Computed values

Formula	Space group	Theory	Energy of mixing from MgTe and MgS in the Fm-3m structure [meV/atom]
Mg$_{2}$TeS	P4/mmm	PET-OMAD-S (machine-learned potential)	136.2